Computed values

[r2SCAN+D3(BJ)] monoclinic ordered MoS1.2Se0.8 (Cm), neutral point defect S_i, 30 atoms/cell: greatest distance moved by any host atom = 0.874 Å
[DFT-r2SCAN] orthorhombic Si2CGe (Pmm2), neutral point defect v_Si (site 5 of 6), 48 atoms/cell: greatest distance moved by any host atom = 1.925 Å
[DFT-r2SCAN] orthorhombic LaCo2Zn5 (Immm), neutral point defect Zn_i, 32 atoms/cell: greatest distance moved by any host atom = 2.458 Å
[DFT-r2SCAN] trigonal dititanium nitride (P-3m1), neutral point defect Ti_i, 27 atoms/cell: greatest distance moved by any host atom = 0.219 Å
[DFT-r2SCAN] orthorhombic La2Rh2Au (Cmmm), neutral point defect v_Au, 25 atoms/cell: greatest distance moved by any host atom = 0.265 Å
[r2SCAN+D3(BJ)] Bi3SbS2Te4 (P1), neutral H interstitial, 30-atom cell: greatest distance moved by any host atom = 0.378 Å
[DFT-r2SCAN] hexagonal Sc3Co2Zn3 (P-62m), neutral point defect Zn_i, 24 atoms/cell: greatest distance moved by any host atom = 0.292 Å
[DFT-r2SCAN] monoclinic Ba2LaZrO6 (C2/m), neutral point defect v_O (3-fold site), 30 atoms/cell: greatest distance moved by any host atom = 0.264 Å
[DFT-r2SCAN] trigonal KAsSeO6 (P312), neutral point defect K_i, 27 atoms/cell: greatest distance moved by any host atom = 0.326 Å
[DFT-r2SCAN] tetragonal Ba2CuGa3Ge4 (P-4m2), neutral point defect Ge_i, 30 atoms/cell: greatest distance moved by any host atom = 1.170 Å
[DFT-r2SCAN] cubic ScPdZn4 (F-43m), neutral point defect H_i, 24 atoms/cell: greatest distance moved by any host atom = 0.284 Å
[DFT-r2SCAN] orthorhombic Ba4Ag3Ga (Pmm2), neutral point defect v_Ag (site 1 of 3), 32 atoms/cell: greatest distance moved by any host atom = 0.109 Å
[DFT-r2SCAN] orthorhombic SnGe7Se7Te (Pmm2), neutral point defect v_Ge (site 1 of 5), 32 atoms/cell (remark: doubtful: the cells may differ in a second way, such as a distortion that only some of them made, so their differences needn't come from the stated change): greatest distance moved by any host atom = 0.617 Å
[DFT-r2SCAN] rhombohedral AgAl7 (R-3m), neutral point defect H_i, 32 atoms/cell: greatest distance moved by any host atom = 0.142 Å
[r2SCAN+D3(BJ)] monoclinic Zr3TaSe7Te (Cm), neutral point defect Zr_i, 36 atoms/cell: greatest distance moved by any host atom = 0.378 Å
[DFT-HSE06] monoclinic La2NiPtO6 (C2/m), neutral point defect H_i, 30 atoms/cell (remark: not the ground state): greatest distance moved by any host atom = 0.365 Å
[DFT-r2SCAN] tetragonal SrScPd2Al (I-4m2), neutral point defect O_i, 25 atoms/cell: greatest distance moved by any host atom = 0.455 Å
[r2SCAN+D3(BJ)] Se (P212121), neutral Se interstitial, 32-atom cell: greatest distance moved by any host atom = 2.471 Å
[DFT-r2SCAN] tetragonal SrRu2GeP (I4mm), neutral point defect O_i, 25 atoms/cell: greatest distance moved by any host atom = 0.329 Å
[DFT-r2SCAN] rhombohedral Au2SnSb2 (R-3m), neutral point defect Cu_i, 35 atoms/cell: greatest distance moved by any host atom = 0.139 Å
[DFT-HSE06] orthorhombic Cs2Ni3S4 (Fmmm), neutral point defect S_i, 36 atoms/cell: greatest distance moved by any host atom = 0.396 Å
[DFT-r2SCAN] hexagonal BaPd6Sb4 (P-6m2), neutral point defect Sb_Pd (11-fold site), 33 atoms/cell: greatest distance moved by any host atom = 0.890 Å
[r2SCAN+rVV10] monoclinic MoReS3Te (Pm), neutral point defect Mo_i, 24 atoms/cell: greatest distance moved by any host atom = 0.457 Å
[DFT-r2SCAN] tetragonal BaCaGa (P4/nmm), neutral point defect Ca_i, 24 atoms/cell: greatest distance moved by any host atom = 0.495 Å